Task: estimate the rev-vdW-DF2 result for a vacancy of W beside a vacancy of S in free-standing monolayer 2H-WS2 (remark: not checked against measurements).
Answer: neutral formation energy E_form (μ_W from bcc W, μ_S from α-S) 7.56 eV, neutral-state formation energy at the W-rich chemical potential limit 6.31 eV and neutral-state formation energy at the S-rich chemical potential limit 5.06 eV

Task: estimate the rev-vdW-DF2 result for Au on Mo's site in free-standing monolayer 2H-MoS2 (remark: not checked against measurements).
Answer: formation energy of the uncharged defect relative to face-centred cubic gold and body-centred cubic molybdenum 6.92 eV

Q: What does HSE06 hybrid DFT give for freestanding monolayer 2H-WSe₂ with CO at the Se site (remark: not checked against measurements)?
A: The formation energy when neutral (from graphite, O2 gas and solid Se) is 1.23 eV.